Cu2HgPbSe2Te2 (space group C2), -2% uniaxial strain along [001] | HSE | theoretical band gap: 0.00 eV
TiMoPtSi3 (space group Amm2) | OFR2 | density of states within about 0.2 eV of the Fermi level: 0.539 states/eV per atom
87R-silicon carbide | r²SCANh | theoretical band gap: 2.96 eV; vs measured: SiC (phase not stated): band gap 2.86 eV (single crystal, 300 K, optical absorption)
monoclinic Ta₂WMo₆ (space group C2/m) | HSE12s | density of states within about 0.2 eV of the Fermi level: 0.392 states/eV per atom
rhombohedral BaCa₃Rh₆Cu₂ (space group R3m) | r²SCAN | density of states within about 0.4 eV of the Fermi level: 0.835 states/eV per atom
SrSbS4 (space group P-1) | MACE-MPA-0 (machine-learned potential) (remark: doubtful: it relaxed to a cell whose proportions differ from the given one's by over 8%) | energy of formation: -0.72 eV/atom
orthorhombic MgZn₃SeTe₃ (space group Amm2) | r²SCAN | volume: 28.3 Å³/atom
monoclinic W₂AlInS₈ (space group Cm) | r²SCAN | hole mass (harmonic mean over directions): 0.464 m_e | median energy of the optical transitions: 2.338 eV
hexagonal Lu₃RuGa₂Zn₃ (space group P6̄2m), with the lattice vectors of Sc₃RuGa₂Zn₃ | r²SCAN | theoretical band gap: 0.00 eV
cubic K₂HgF₆ (space group Fm3̄m) | r²SCAN | density of states within about 0.2 eV of the Fermi level: 0.855 states/eV per atom
BaIn2 (space group Imma) | r²SCAN+rVV10 | volume: 31.9 Å³/atom
tetragonal ordered Sr₀.₈Ca₀.₂S (space group I4/mmm) | r²SCAN | elastic Debye temperature: 358.9 K
tetragonal Hf₈Ru₃Pt (space group P4/mmm) | GGA-PBEsol (remark: without LO-TO splitting) | top optical phonon: 182 cm-1
cubic IrSn₂ (space group Fm3̄m), -0.75% (110) biaxial strain | HSE12s | density of states within about 0.2 eV of the Fermi level: 0.348 states/eV per atom | mean Fermi velocity: 8.824 10⁵ m/s
orthorhombic Ti₂Rh₂Co₂ZnAl (space group Imma) | HSE03 | theoretical band gap: 0.00 eV
rhombohedral Cd₂In₃MnS₈ (space group R3̄m) | LDA (remark: doubtful) | volume: 21.0 Å³/atom
In2NbVO8 (space group P2), on the lattice of In2TaNbO8 | WC | mean electron mass: 2.10 m_e
rhombohedral TlFeH₆ (space group R3̄) | MS0 (remark: not the ground state) | net moment: 0.13 μB/atom
tetragonal Ba₂Al₂O₅ (space group P4/mmm), at a pressure of 10 GPa | HSE | mean electron mass: 0.65 m_e
orthorhombic Pt₂NiCu₉ (space group Cmmm) | HSE (remark: doubtful: it includes the strain energy of another functional's geometry) | energy of formation: -0.09 eV/atom
LaSb2O4Cl (space group P4/mmm) | SevenNet-l3i5 (machine-learned potential) | shear modulus (Hill average): 18.92 GPa | Young's modulus (Hill average): 51.69 GPa | elastic constant C11: 152.5 GPa | elastic constant C12: 70.87 GPa | elastic constant C13: 25.73 GPa | elastic constant C33: 78.95 GPa
In2Al2STe3 (space group P3m1) | r²SCAN+D3(BJ) | energy of formation: -0.49 eV/atom
ScRuAl5 (space group P4/mmm) | LAK | density of states within about 0.2 eV of the Fermi level: 0.344 states/eV per atom
monoclinic K₂CdCl₄ (space group C2/m) | HSE | theoretical band gap: 5.08 eV
monoclinic Ba₃In₂As₂P₂ (space group Cm), ε_biax = +1.5% in the (001) plane, all other strains zero | SOGGA | energy relative to the unstrained cell: 3.027 meV/atom | mean in-plane stress, positive in tension: 1.157 GPa
Y4C3 (space group I-43d) | GGA-PBEsol | volume: 16.8 Å³/atom
trigonal ordered Al₀.₅Ga₀.₅N (space group P3m1) | GGA-PBEsol | volume: 10.9 Å³/atom
orthorhombic K₂SnHfSe₄ (space group Imma) | r²SCAN | energy of formation: -1.26 eV/atom
Si2HCl5 (space group P21/c), at 0.5 GPa | r²SCAN+D3(BJ) | longest distance from Cl to its first shell of neighbours: 2.046 Å | change in volume: -5.590 %
rhombohedral KTlMnSnI₆ (space group R3) | LAK | mean electron mass: 0.42 m_e
trigonal Ti₅TaSiC₃ (space group P3m1) | HSE (remark: doubtful: it includes the strain energy of another functional's geometry) | energy of formation: -0.60 eV/atom
tetragonal MnFe₂Cd (space group P4/mmm) | PET-OMat-S (machine-learned potential) | elastic constant C44: 55.42 GPa | Poisson's ratio (Hill average): 0.319